Simulation summary

ReRu3Co2 in Amm2, No. 38 by PBEsol => volume 12.4 Å³ per atom
Sn4H8N2S2 in C2/c, No. 15 by r²SCAN+rVV10 => formation energy 0.20 eV per atom
HfTa2VS8 in P2/m, No. 10 by r²SCAN+D3(BJ) => lattice constant a 5.977 Å, lattice constant b 3.429 Å, lattice constant c 11.64 Å, density 5.904 g/cm³, mean distance to the nearest neighbour 2.453 Å, β of the conventional cell 90.01 °
Li2CdSiTe4 in I-42m, No. 121 by LDA (remark: doubtful) => mean electron effective mass 0.15 electron masses
Ti2MoCo in Fm-3m, No. 225 by WC (remark: doubtful: it includes the strain energy of another functional's geometry) => formation energy -0.28 eV per atom
CaOF in C2/m, No. 12, +3.6% (001) biaxial strain by SevenNet-0 (machine-learned potential) => volume 14.0 Å³ per atom
Ga2TeSe in P-6m2, No. 187 by r²SCAN+D3(BJ) => mean electron effective mass 0.17 electron masses
C6Cl2N4S2 in P2_1/c, No. 14, at 4 GPa by HSE06+D3 => calculated band gap 1.49 eV
Co2Ir3NiAl6 in Pm, on the lattice of Co2Cu3NiAl6 by PBEsol => net magnetic moment 0.05 μB per atom
Ba2LaCoO6 in Fm-3m, No. 225, +1% (001) biaxial strain by vdW-DF2 => density of states within about 0.2 eV of the Fermi level 0.560 states/eV per atom, spin polarisation near the Fermi level -99.65 %, largest spin moment on one atom 1.291 μB
CoAg2Al2 in R3m, no spin by r2SCAN => density of states within about 0.4 eV of the Fermi level 0.600 states/eV per atom
fluorite-type CoSi2 by GFN1-xTB (tight binding) => longitudinal speed of sound in a polycrystal 7.066 km/s, transverse speed of sound in a polycrystal 3.088 km/s, elastic Debye temperature 434.1 K [observed: Debye temperature 520 K (calorimetric, low-temperature specific heat)]
CdTiN2 in P3m1, No. 156, lattice fixed to that of ZnTiN2 by TASK => mean electron effective mass 0.99 electron masses
La2TiZnSb2O2 in P-4m2, No. 115 by PBEsol => bulk modulus 75 GPa
C4H3N3 in Pc, +4.5% uniaxial strain along [001] by rVV10 => calculated smallest direct gap 4.268 eV
AlB2-type TiB2 in P6/mmm, No. 191, uniaxial strain ∥ [11-20]: +2.4% by PET-OMat-S (machine-learned potential) => energy relative to the unstrained cell 8.771 meV/atom, uniaxial stress, positive in tension 13.68 GPa